{"compound": "ZrY", "space_group": "Pbcm", "method": "DFT-PBEsol", "bulk modulus B0 [GPa]": 53}
{"compound": "InCu4Lu", "space_group": "P63mc", "method": "DFT (r2SCAN)", "bulk modulus B0 [GPa]": 121}